Formula  Space group  System  Method  Remark  Net p spin on the atom (in its PAW sphere) [electrons]
ferroelectric orthorhombic hafnium dioxide  -  nitrogen-tantalum pair (N(O)–Ta(Hf)), charge +1, spin 1/2, on the O site with 3 Hf at a mean 2.10 Å, about C1 symmetry, nucleus: O with 1 Ta at 2.07 Å and 2 Hf at 2.08 to 2.18 Å, 2.63 Å from the atom with the most spin  HSE06  the electron may be partly the host's own  0.030
alpha-aluminium oxide  R3̄c, #167  fluorine-yttrium pair (F(O)–Y(Al)), charge 0, spin 1/2, about C1 symmetry, nucleus: O with 4 Al at 1.85 to 1.96 Å, 3.53 Å from the atom with the most spin  HSE06  this charge is never the stable one  0.018